DFT results

CdTlAsSe [R3m, rhombohedral] by PET-OMat-S+D3(BJ) (machine-learned potential) -> bulk modulus 45 GPa
MgSe [P4_2/mnm, tetragonal] by PBEsol -> lowest optical-branch frequency at the BZ center (negative for an imaginary mode) 23.91 cm⁻¹, average high-frequency dielectric constant 4.548, directionally averaged long-wavelength refractive index 2.132, birefringence (ne − no) -0.005 [lab value: MgSe (phase not stated): refractive index = 2.42 (at 589 nm); MgSe (rock salt, Fm-3m): electronic permittivity = 5.9]
Cs2CaCdBr6 [Fm-3m] by mBEEF -> CBM effective mass 0.40 m0
ScAl2N3 [Imm2, orthorhombic] by PBEsol (remark: without LO-TO splitting) -> highest Γ-point phonon frequency 674 cm⁻¹
antiperovskite Ti3InN, (001)-plane biaxial strain: -2% by vdW-DF3-opt1 -> lowest optical-branch frequency at the BZ center (negative for an imaginary mode) 163.5 cm⁻¹
Ba2Rh2Zn [R-3m, rhombohedral], (0001)-plane biaxial strain: -1.6% by r2SCAN -> lowest optical-branch frequency at the BZ center (negative for an imaginary mode) 27.76 cm⁻¹
Fe3N2 [I4/mmm, tetragonal], -0.75% [100] uniaxial strain by r2SCAN (remark: not the ground state; doubtful: the cells may be in different spin or electronic states, so their differences needn't come from the stated change) -> unit-cell parameter c 11.70 Å, volumetric mass density 6.655 g/cc, nearest-neighbor distance averaged over all atoms 1.930 Å, minimum first-shell distance around Fe 1.855 Å, longest Fe–neighbour distance in the first coordination sphere 2.106 Å, average transverse strain -0.001 %
BaLaNO [R3m, rhombohedral] by PET-OMat-S (machine-learned potential) (remark: without LO-TO splitting) -> highest Γ-point phonon frequency 427 cm⁻¹
InScTi2Ag2 [I4mm] by PBEsol -> Hill-averaged Poisson ratio 0.344, longitudinal wave velocity of the polycrystalline aggregate 4.534 km s⁻¹, aggregate shear-wave velocity VS 2.209 km s⁻¹, Debye temperature derived from elastic moduli 281.4 K
MnSn [P6/mmm, hexagonal] by PET-OMat-S (machine-learned potential) -> mean atomic volume 18 A^3/atom
SrMn2Sb2 [P-3m1, trigonal], (0001)-plane biaxial strain: +1% by PBEsol (remark: not the ground state) -> density of states within about 0.2 eV of the Fermi energy 1.242 states/eV per atom, spin polarization around the Fermi energy -51.82 %, largest atomic spin magnetic moment 3.305 Bohr magnetons, energy relative to the unstrained structure 1.497 meV atom⁻¹, mean biaxial stress (tension positive) 0.752 GPa
RbK3Na2As2 [P3m1, trigonal], -2% [11-20] uniaxial strain by HSE06 -> computed band-gap energy 0.7 eV
Cu2TiS3 [C2/m, monoclinic] by HSE06 -> volumetric mass density 4.326 g/cc, nearest-neighbor distance averaged over all atoms 2.274 Å, cell parameter a 17.90 Å, unit-cell parameter b 3.593 Å, unit-cell parameter c 6.480 Å, lattice angle β of the conventional cell 92.73 degrees
MgZn3Se3Te [Amm2, orthorhombic], (001)-plane biaxial strain: +3%, cell clamped out of plane by r2SCAN (remark: without LO-TO splitting) -> highest Γ-point phonon frequency 258 cm⁻¹
VW [P21/m] by LDA -> density of states within about 0.2 eV of the Fermi energy 0.825 states/eV per atom, Fermi-surface average of vF 4.634 10⁵ m/s, energy relative to the Cmmm phase -3.67 meV atom⁻¹
HgZn3Se3Te [P3m1, trigonal] by LDA (remark: doubtful: it includes the strain energy of another functional's geometry) -> E_f -0.4 eV/atom